| Compound | Symmetry | Functional | Lattice thermal conductivity at 300 K by Slack's formula [W/(m K)] |
|---|---|---|---|
| ZnMg2O3 | P-3m1 | Slack's formula on r2SCAN's elastic constants | 31.2 |
| Y2O2Te | P-3m1 | Slack's formula on r2SCAN's elastic constants | 18.4 |
| GaLiSi2N4 | I-4 | Slack's formula on r2SCAN's elastic constants | 43.9 |